When rock-salt KBr in Fm-3m is calculated with PET-OMAD-S (machine-learned potential), the shear modulus (VRH average) is 7.84 GPa, the VRH-averaged elastic modulus E is 20.02 GPa, the C11 is 34.96 GPa, the C12 is 4.85 GPa, the C44 is 4.91 GPa and the polycrystalline Poisson's ratio ν (Hill average) is 0.276. Experimentally, KBr (Fm-3m) has a shear modulus of 8 GPa (polycrystal, 97% dense), a Young's modulus of 26.9 GPa (cubic, single crystal), a C11 of 34.76 GPa (NaCl structure, single crystal, 298 K, adiabatic, ultrasonic), a C12 of 5.8 GPa (NaCl type, single crystal, 298 K, adiabatic), a C44 of 5.2 GPa (single crystal) and a Poisson's ratio of 0.28 (polycrystal, 298 K).
We ran MACE-MPA-0 (machine-learned potential) on Bi2NbO8Ta in P2, No. 3 and found that its shear modulus (VRH average) is 44.42 GPa, its VRH-averaged elastic modulus E is 115.2 GPa, its largest normal-mode wavenumber at the simulation cell's Brillouin-zone center is 720.4 cm^-1, its E_mix (ref. BiNbO4 and BiTaO4, both P2/c) is 1.567 meV atom⁻¹, its polycrystalline Poisson's ratio ν (Hill average) is 0.296 and its longitudinal wave velocity of the polycrystalline aggregate is 4.338 km/s.
We ran PET-OMat-S (machine-learned potential) on CoNi4Pd in Cmmm, No. 65 and found that its shear modulus (VRH average) is 86.65 GPa, its VRH-averaged elastic modulus E is 223.8 GPa, its polycrystalline Poisson's ratio ν (Hill average) is 0.291, its longitudinal wave velocity of the polycrystalline aggregate is 5.554 km/s, its polycrystalline transverse sound velocity is 3.013 km/s and its θ_D^el is 442.1 K.
When Cs4GaI5 in I4 is calculated with GGA-PBEsol, the shear modulus (VRH average) is 4.51 GPa, the VRH-averaged elastic modulus E is 11.76 GPa, the C11 is 22.55 GPa, the C12 is 5.53 GPa and the C13 is 3.11 GPa.
We ran MACE-MPA-0 (machine-learned potential) on Cd2MgO4Zn in Imma, No. 74 and found that its shear modulus (VRH average) is 53.31 GPa, its VRH-averaged elastic modulus E is 141.8 GPa, its polycrystalline Poisson's ratio ν (Hill average) is 0.330, its longitudinal wave velocity of the polycrystalline aggregate is 5.597 km/s, its polycrystalline transverse sound velocity is 2.820 km/s and its θ_D^el is 414.4 K.
When C6Ta5V in P-3m1, No. 164 is calculated with PET-OMat-S (machine-learned potential), the shear modulus (VRH average) is 181.2 GPa, the VRH-averaged elastic modulus E is 455.3 GPa, the C11 is 537.5 GPa, the C12 is 182.6 GPa, the C13 is 212.1 GPa and the C33 is 509.1 GPa.
We ran vdW-DF-cx on Ca2N4SnZr in P2/m, No. 10 and found that its shear modulus (VRH average) is 111.1 GPa, its VRH-averaged elastic modulus E is 271.1 GPa, its polycrystalline Poisson's ratio ν (Hill average) is 0.220, its longitudinal wave velocity of the polycrystalline aggregate is 7.515 km/s and its polycrystalline transverse sound velocity is 4.504 km/s.
We ran SG4 on BeS2Zn in Pmn21, No. 31 and found that its shear modulus (VRH average) is 45.94 GPa, its VRH-averaged elastic modulus E is 117.2 GPa, its total energy with respect to the I-42d structure is 12.64 meV atom⁻¹, its polycrystalline Poisson's ratio ν (Hill average) is 0.275 and its longitudinal wave velocity of the polycrystalline aggregate is 6.510 km/s.
We ran Stillinger-Weber (force field) on CdHg2S3 in Cmc21, No. 36 and found that its shear modulus (VRH average) is 29.35 GPa, its VRH-averaged elastic modulus E is 76.66 GPa, its polycrystalline Poisson's ratio ν (Hill average) is 0.306, its longitudinal wave velocity of the polycrystalline aggregate is 3.947 km/s, its polycrystalline transverse sound velocity is 2.086 km/s and its θ_D^el is 237.4 K.
We ran MACE-MPA-0 (machine-learned potential) on CsTlTeSe4 in Cm and found that its shear modulus (VRH average) is 4.09 GPa, its VRH-averaged elastic modulus E is 10.92 GPa, its polycrystalline Poisson's ratio ν (Hill average) is 0.334, its longitudinal wave velocity of the polycrystalline aggregate is 1.772 km/s, its polycrystalline transverse sound velocity is 0.885 km/s and its θ_D^el is 89.99 K.
We ran PET-OMat-S (machine-learned potential) on CuNd2Pt in Amm2, No. 38 and found that its shear modulus (VRH average) is 21.06 GPa, its VRH-averaged elastic modulus E is 57.58 GPa, its polycrystalline Poisson's ratio ν (Hill average) is 0.367, its longitudinal wave velocity of the polycrystalline aggregate is 3.269 km/s, its polycrystalline transverse sound velocity is 1.498 km/s and its θ_D^el is 173.8 K.
When CoFeNi2 in P4/mmm, No. 123 is calculated with MEAM (force field), the shear modulus (VRH average) is 91.71 GPa, the VRH-averaged elastic modulus E is 238.5 GPa, the C11 is 286.4 GPa, the C12 is 164.3 GPa, the C13 is 149.7 GPa and the C33 is 290.9 GPa.